DFT results

When Fe2Ru3Ni3 [Pmmm, no. 47] (+2.4% strain along [010], no Poisson relaxation) is calculated with DFT-PBEsol, the density of states within about 0.2 eV of the Fermi level is 1.114 states/eV per atom, the spin polarisation near the Fermi level is 2.63 %, the largest spin moment on one atom is 2.427 μB, the energy relative to the unstrained cell is 7.809 meV/atom and the uniaxial stress, positive in tension is 8.555 GPa.
We ran DFT (LDA) on D022-TiGa3 [I4/mmm, no. 139] (-0.8% (100) biaxial strain) and found that its density of states within about 0.2 eV of the Fermi level is 0.362 states/eV per atom and its mean Fermi velocity is 5.429 10⁵ m/s.
When TiSi [Cmmm] (+1.5% biaxial strain in the (001) plane) is calculated with DFT-PBEsol, the density of states within about 0.2 eV of the Fermi level is 0.565 states/eV per atom, the energy relative to the unstrained cell is 4.441 meV/atom and the mean in-plane stress, positive in tension is 3.015 GPa.
We ran DFT-PBE on TaNiSi [F-43m, no. 216] and found that its density of states within about 0.2 eV of the Fermi level is 0.738 states/eV per atom and its mean Fermi velocity is 3.778 10⁵ m/s.